crystal	symmetry	system	functional	lattice constant a [Å]	lattice constant c [Å]	density [g/cm³]	mean distance to the nearest neighbour [Å]	shortest distance from Ni to its first shell of neighbours [Å]	longest distance from Ni to its first shell of neighbours [Å]
NiCoGeSi₃	No. 160	under uniaxial strain of -0.8% in the [0001] direction	r2SCAN	3.820	18.66	5.798	2.297	2.332	2.457